Q: What does r²SCAN shifted to the HSE06 gap give for Sm2O2Te [I4/mmm]?
A: The index of refraction at 589 nm for light polarized perpendicular to the c-axis is 2.77 and the refractive index for 589 nm light polarised parallel to the c-axis is 2.46.

Q: What does r²SCAN give for Ti4Ni3Pd2 [C2/m]?
A: The elastic stiffness C44 is 83.8 GPa, the elastic stiffness C55 is 58.1 GPa, the elastic stiffness C66 is 70.2 GPa, the elastic stiffness C15 is 13.7 GPa, the elastic stiffness C25 is -6.1 GPa and the elastic stiffness C35 is -21.8 GPa.

Q: What does r²SCAN give for Hf2 Ir1 Mo1 [#123]?
A: The ε2^inter(0.5 eV) is 84, the ε2^inter(0.75 eV) is 49, the ε2^inter(1 eV) is 27, the ε2^inter(1.25 eV) is 24, the ε2^inter(1.5 eV) is 21 and the ε2^inter(2 eV) is 19.

Task: estimate the r²SCAN result for SrMgB2O5 [P21/c].
Answer: bulk modulus B 89 GPa

Task: estimate the r²SCAN+rVV10 shifted to the HSE06 gap result for C2H8MnN10 [#4].
Answer: n(589 nm) nearly ⊥ ab 1.61, refractive index at 589 nm in a direction 10° from the a axis 1.94 and refractive index for 589 nm light polarised parallel to the b-axis 2.08

Q: What does r²SCAN+rVV10 give for Cs1 In1 P1 [#12]?
A: The calculated energy gap is 0.9 eV.

Task: estimate the r²SCAN result for SrMgAl3 [I-4m2].
Answer: minimum Al–Al interatomic distance 2.62 Å, minimum Mg–Al interatomic distance 2.77 Å and minimum Sr–Al interatomic distance 3.42 Å

Q: What does r²SCAN give for LiPuHfS4 [Imma]?
A: The a-axis electron effective mass is 0.32 m_0, the effective mass of electrons along the crystallographic c axis is 0.43 m_0 and the electron effective mass me* along the b direction is 0.67 m_0.

Task: estimate the r²SCAN result for Au3 In5 Y2 [#36].
Answer: volume per atom 23 Å³ per atom

Task: estimate the r²SCAN+rVV10 result for As4 Te3 [#166].
Answer: ε2^inter(0.5 eV) 52, ε2^inter(0.75 eV) 66, ε2^inter(1 eV) 75, ε2^inter(1.25 eV) 87, ε2^inter(1.5 eV) 77 and ε2^inter(2 eV) 57

Q: What does r²SCAN give for Ca1 Mg6 Zn6 [#71]?
A: The enthalpy of formation is -0.1 eV/atom.

Task: estimate the HSE06 result for Sc2VO5 [C2].
Answer: calculated lowest direct bandgap 2.17 eV